DFT results

a-Sn–Si–O (26.3 at.% Sn, 7 at.% Si and 66.7 at.% O) was studied in r2SCAN+rVV10 (remark: a learned potential made the glass), where its harmonic heat capacity (100 K) equals 0.165 J/(g K), its harmonic heat capacity (150 K) equals 0.249 J/(g K), its harmonic heat capacity (200 K) equals 0.316 J/(g K), its harmonic heat capacity (250 K) equals 0.368 J/(g K), its harmonic heat capacity (300 K) equals 0.408 J/(g K) and its harmonic heat capacity (400 K) equals 0.461 J/(g K).
a-Al–Ge–Si–Sr–O (12.2 at.% Al, 11.2 at.% Ge, 10.8 at.% Si, 1.8 at.% Sr and 64 at.% O) was studied in r2SCAN+rVV10 (remark: a learned potential made the glass), where its harmonic heat capacity (500 K) equals 0.784 J/(g K) and its harmonic heat capacity (600 K) equals 0.826 J/(g K).
a-NiMoN (atomic ratio Ni:Mo:N = 76:14:10) was studied in DFT-r2SCAN (remark: a learned potential made the glass; some cells are partly ordered), where its harmonic heat capacity (100 K) equals 0.222 J/(g K), its harmonic heat capacity (150 K) equals 0.297 J/(g K), its harmonic heat capacity (200 K) equals 0.337 J/(g K), its harmonic heat capacity (250 K) equals 0.361 J/(g K), its harmonic heat capacity (300 K) equals 0.376 J/(g K) and its harmonic heat capacity (400 K) equals 0.394 J/(g K).
Ca₇Ti₂La amorphous alloy was studied in DFT-r2SCAN (remark: a learned potential made the glass; the alloy has partly unmixed; some cells are partly ordered), where its harmonic heat capacity (100 K) equals 0.374 J/(g K), its harmonic heat capacity (150 K) equals 0.428 J/(g K), its harmonic heat capacity (200 K) equals 0.450 J/(g K), its harmonic heat capacity (250 K) equals 0.462 J/(g K), its harmonic heat capacity (300 K) equals 0.468 J/(g K) and its harmonic heat capacity (400 K) equals 0.475 J/(g K).
Within r2SCAN+rVV10, a-SiSe (atomic ratio Si:Se = 41:59) (remark: a learned potential made the glass) is found to have a harmonic heat capacity (100 K) of 0.228 J/(g K), a harmonic heat capacity (150 K) of 0.290 J/(g K), a harmonic heat capacity (200 K) of 0.332 J/(g K), a harmonic heat capacity (250 K) of 0.359 J/(g K), a harmonic heat capacity (300 K) of 0.377 J/(g K) and a harmonic heat capacity (400 K) of 0.398 J/(g K).
a-Ti–Nb–O (21.5 at.% Ti, 10.1 at.% Nb and 68.4 at.% O) was studied in r2SCAN+rVV10 (remark: a learned potential made the glass), where its harmonic heat capacity (100 K) equals 0.222 J/(g K), its harmonic heat capacity (150 K) equals 0.354 J/(g K), its harmonic heat capacity (200 K) equals 0.458 J/(g K), its harmonic heat capacity (250 K) equals 0.536 J/(g K), its harmonic heat capacity (300 K) equals 0.595 J/(g K) and its harmonic heat capacity (400 K) equals 0.671 J/(g K).
Within r2SCAN+rVV10, amorphous B44Si34Na22 oxide (remark: a learned potential made the glass) is found to have a harmonic heat capacity (500 K) of 1.10 J/(g K) and a harmonic heat capacity (600 K) of 1.18 J/(g K).
Within DFT-r2SCAN, MoTiAl amorphous alloy (atomic ratio Mo:Ti:Al = 61:26:13) (remark: a learned potential made the glass; some cells are partly ordered) is found to have a harmonic heat capacity (100 K) of 0.192 J/(g K), a harmonic heat capacity (150 K) of 0.252 J/(g K), a harmonic heat capacity (200 K) of 0.283 J/(g K), a harmonic heat capacity (250 K) of 0.300 J/(g K), a harmonic heat capacity (300 K) of 0.310 J/(g K) and a harmonic heat capacity (400 K) of 0.320 J/(g K).
a-Ta–Mg–O (21.6 at.% Ta, 12.2 at.% Mg and 66.2 at.% O) was studied in r2SCAN+rVV10 (remark: a learned potential made the glass), where its harmonic heat capacity (500 K) equals 0.416 J/(g K) and its harmonic heat capacity (600 K) equals 0.432 J/(g K).
Within r2SCAN+rVV10, amorphous Zn56Ge30Sn14 oxide (remark: a learned potential made the glass) is found to have a harmonic heat capacity (500 K) of 0.553 J/(g K) and a harmonic heat capacity (600 K) of 0.572 J/(g K).
a-GeTeSe (atomic ratio Ge:Te:Se = 35:46:19) was studied in r2SCAN+rVV10 (remark: a learned potential made the glass), where its harmonic heat capacity (500 K) equals 0.248 J/(g K) and its harmonic heat capacity (600 K) equals 0.249 J/(g K).
Within r2SCAN+rVV10, a-GePTeSe (atomic ratio Ge:P:Te:Se = 15:15:35:35) (remark: a learned potential made the glass) is found to have a harmonic heat capacity (100 K) of 0.197 J/(g K), a harmonic heat capacity (150 K) of 0.232 J/(g K), a harmonic heat capacity (200 K) of 0.251 J/(g K), a harmonic heat capacity (250 K) of 0.261 J/(g K), a harmonic heat capacity (300 K) of 0.268 J/(g K) and a harmonic heat capacity (400 K) of 0.274 J/(g K).
a-AsSbTeSe (atomic ratio As:Sb:Te:Se = 13:10:53:24) was studied in r2SCAN+rVV10 (remark: a learned potential made the glass), where its harmonic heat capacity (500 K) equals 0.227 J/(g K) and its harmonic heat capacity (600 K) equals 0.228 J/(g K).
Within r2SCAN+rVV10, a-SiC₁.₂₅₈N₀.₉₆₈ (3.157 g/cc) (remark: a learned potential made the glass) is found to have a harmonic heat capacity (500 K) of 1.02 J/(g K) and a harmonic heat capacity (600 K) of 1.11 J/(g K).
amorphous Mg70Zn27Au3 was studied in DFT-r2SCAN (remark: a learned potential made the glass), where its harmonic heat capacity (500 K) equals 0.602 J/(g K) and its harmonic heat capacity (600 K) equals 0.606 J/(g K).
Within r2SCAN+rVV10, amorphous Ge35S65 (remark: a learned potential made the glass) is found to have a harmonic heat capacity (100 K) of 0.273 J/(g K), a harmonic heat capacity (150 K) of 0.362 J/(g K), a harmonic heat capacity (200 K) of 0.419 J/(g K), a harmonic heat capacity (250 K) of 0.454 J/(g K), a harmonic heat capacity (300 K) of 0.476 J/(g K) and a harmonic heat capacity (400 K) of 0.502 J/(g K).
a-GeAsSeS (atomic ratio Ge:As:Se:S = 8:28:59:5) was studied in r2SCAN+rVV10 (remark: a learned potential made the glass), where its harmonic heat capacity (100 K) equals 0.226 J/(g K), its harmonic heat capacity (150 K) equals 0.271 J/(g K), its harmonic heat capacity (200 K) equals 0.294 J/(g K), its harmonic heat capacity (250 K) equals 0.307 J/(g K), its harmonic heat capacity (300 K) equals 0.314 J/(g K) and its harmonic heat capacity (400 K) equals 0.322 J/(g K).
a-Zn–In–W–O (17.9 at.% Zn, 15.5 at.% In, 6.4 at.% W and 60.2 at.% O) was studied in r2SCAN+rVV10 (remark: a learned potential made the glass), where its harmonic heat capacity (500 K) equals 0.443 J/(g K) and its harmonic heat capacity (600 K) equals 0.456 J/(g K).
Within r2SCAN+rVV10, a-GeSe (atomic ratio Ge:Se = 43:57) (remark: a learned potential made the glass) is found to have a harmonic heat capacity (500 K) of 0.321 J/(g K) and a harmonic heat capacity (600 K) of 0.323 J/(g K).
amorphous Hf50Zr29Y21 oxide was studied in r2SCAN+rVV10 (remark: a learned potential made the glass), where its harmonic heat capacity (500 K) equals 0.395 J/(g K) and its harmonic heat capacity (600 K) equals 0.407 J/(g K).
Within r2SCAN+rVV10, amorphous In48Ga32Sn20 oxide (remark: a learned potential made the glass) is found to have a harmonic heat capacity (500 K) of 0.460 J/(g K) and a harmonic heat capacity (600 K) of 0.474 J/(g K).
Within r2SCAN+rVV10, a-SiC₁₉ (3.284 g/cc) (remark: a learned potential made the glass) is found to have a harmonic heat capacity (500 K) of 1.17 J/(g K) and a harmonic heat capacity (600 K) of 1.34 J/(g K).
amorphous Co71Ta18Si11 was studied in DFT-r2SCAN (remark: a learned potential made the glass), where its harmonic heat capacity (500 K) equals 0.311 J/(g K) and its harmonic heat capacity (600 K) equals 0.314 J/(g K).
Within r2SCAN+rVV10, a-SiC₀.₃₇ (2.321 g/cc) (remark: a learned potential made the glass) is found to have a harmonic heat capacity (500 K) of 0.913 J/(g K) and a harmonic heat capacity (600 K) of 0.951 J/(g K).